monoclinic Ba2AlTe4 (P21/m) was studied in r2SCAN+rVV10 (remark: metallic, and in good metals electrons carry most of the heat), where its ratio of bulk to shear moduli (K/G) equals 1.90, its longitudinal sound velocity vL equals 3.09 km/s, its sound velocity vT (shear mode) equals 1.72 km/s, its mean sound velocity vm equals 1.91 km/s, its θD equals 172 K and its lower limit of lattice thermal conductivity equals 0.33 W/mK. Within r2SCAN+rVV10, monoclinic Sr5SnS6 (C2/m) is found to have a ratio of bulk to shear moduli (K/G) of 1.64, a longitudinal sound velocity vL of 5.10 km/s, a sound velocity vT (shear mode) of 2.96 km/s, a mean sound velocity vm of 3.28 km/s, a θD of 326 K and a lower limit of lattice thermal conductivity of 0.68 W/mK. orthorhombic EuMgPb (Pnma) was studied in r²SCAN (remark: metallic, and in good metals electrons carry most of the heat), where its ratio of bulk to shear moduli (K/G) equals 1.43, its longitudinal sound velocity vL equals 3.18 km/s, its sound velocity vT (shear mode) equals 1.92 km/s, its mean sound velocity vm equals 2.12 km/s, its θD equals 205 K and its lower limit of lattice thermal conductivity equals 0.41 W/mK. monoclinic YSbF8 (P21/m) was studied in r²SCAN, where its ratio of bulk to shear moduli (K/G) equals 1.96, its longitudinal sound velocity vL equals 4.17 km/s, its sound velocity vT (shear mode) equals 2.29 km/s, its mean sound velocity vm equals 2.56 km/s, its θD equals 320 K and its lower limit of lattice thermal conductivity equals 0.86 W/mK. tetragonal SrFeNiP2 (I-4m2) was studied in r²SCAN (remark: metallic, and in good metals electrons carry most of the heat), where its ratio of bulk to shear moduli (K/G) equals 1.72, its longitudinal sound velocity vL equals 5.22 km/s, its sound velocity vT (shear mode) equals 2.99 km/s, its mean sound velocity vm equals 3.32 km/s, its θD equals 383 K and its lower limit of lattice thermal conductivity equals 0.94 W/mK. Ag3ZnF6 (P21/c) was studied in r²SCAN, where its ratio of bulk to shear moduli (K/G) equals 4.87, its longitudinal sound velocity vL equals 3.88 km/s, its sound velocity vT (shear mode) equals 1.56 km/s, its mean sound velocity vm equals 1.77 km/s, its θD equals 221 K and its lower limit of lattice thermal conductivity equals 0.69 W/mK. Within r²SCAN, monoclinic Zn3GeTe2F6 (C2) is found to have a ratio of bulk to shear moduli (K/G) of 2.02, a longitudinal sound velocity vL of 3.74 km/s, a sound velocity vT (shear mode) of 2.04 km/s, a mean sound velocity vm of 2.28 km/s, a θD of 264 K and a lower limit of lattice thermal conductivity of 0.66 W/mK. monoclinic CoSeO3·H2O (P21/c) was studied in r2SCAN+U+rVV10, where its ratio of bulk to shear moduli (K/G) equals 1.61, its longitudinal sound velocity vL equals 4.00 km/s, its sound velocity vT (shear mode) equals 2.33 km/s, its mean sound velocity vm equals 2.59 km/s, its θD equals 349 K and its lower limit of lattice thermal conductivity equals 0.99 W/mK.